Computed values

Crystal	Symmetry	Case	Method	Remark	Energy of formation [eV]
NaAuS2O8	P21/c	neutral O vacancy (site 2 of 4), 48-atom cell, from the pure elements	SevenNet-0 (machine-learned potential)	-	1.6
Co3Fe4Mn	R-3m	neutral vacant Mn site (Vac_Mn), relative to the pure elements, supercell of 32 atoms	PBEsol	-	2.3
AlHf4C2Se	P-6m2	neutral vacant Se site (Vac_Se), relative to the pure elements, supercell of 32 atoms	vdW-DF-cx	doubtful: it includes the strain energy of another functional's geometry	3.9
GaAuSc	P6_3/mmc	neutral vacant Ga site (Vac_Ga), relative to the pure elements, supercell of 36 atoms	r2SCAN	doubtful	1.7
SnAu2Ca5	Fmmm	neutral Sn-on-Ca antisite (Sn_Ca) (site 1 of 3), relative to the pure elements, supercell of 32 atoms	TM	doubtful: it includes the strain energy of another functional's geometry	-0.2
In2Ir	Fm-3m	neutral Ir self-interstitial (Ir_i), Ir-rich case, periodic cell with 24 atoms	optB88-vdW	doubtful: it includes the strain energy of another functional's geometry	0.2
Zn4RhSc	F-43m	neutral Zn-on-Rh antisite (Zn_Rh), relative to the pure elements, supercell of 24 atoms	HSE06	doubtful: it includes the strain energy of another functional's geometry	3.4
AlGa4CuTe8	P-42m	neutral Cu-on-Ga antisite (Cu_Ga), relative to the pure elements, supercell of 28 atoms	r2SCAN	-	1.1
Zn3Zr2Sc	P4/mmm	neutral vacant Zn site (Vac_Zn) (next to 4 Sc and 4 Zr), relative to the pure elements, supercell of 24 atoms	r²SCAN+rVV10	-	2.0
Nb5Ge3	P6_3/mcm	neutral vacant Nb site (Vac_Nb) (8-fold site), Ge-rich case, periodic cell with 32 atoms	HSE06	doubtful: it includes the strain energy of another functional's geometry	0.9
AgGaBr2I2	P1	neutral Ga-on-Br antisite (site 1 of 2), 30-atom cell, from the pure elements	SOGGA	doubtful: it includes the strain energy of another functional's geometry	2.5
MnCrMg6O8	P4/mmm	neutral O self-interstitial (O_i), relative to the pure elements, supercell of 32 atoms	PBEsol	-	0.6
RhFe2Zr3	P4/mmm	neutral vacant Zr site (Vac_Zr) (next to 8 Fe and 6 Zr), relative to the pure elements, supercell of 24 atoms	PBEsol	-	3.5
Mo4S5Te3	Pm	neutral Mo-on-Te antisite (site 1 of 3), 24-atom cell, from the pure elements	SevenNet-0+D3(BJ) (machine-learned potential)	-	2.7
Rb2GeF6	P63mc	neutral F vacancy (5-fold site), 36-atom cell, from the pure elements	r²SCAN+D3(BJ)-ATM	doubtful: it includes the strain energy of another functional's geometry	5.4
In8Sr	I4/mmm	neutral Sr self-interstitial (Sr_i), In-rich case, periodic cell with 27 atoms	MS-PBEl	doubtful: it includes the strain energy of another functional's geometry	1.3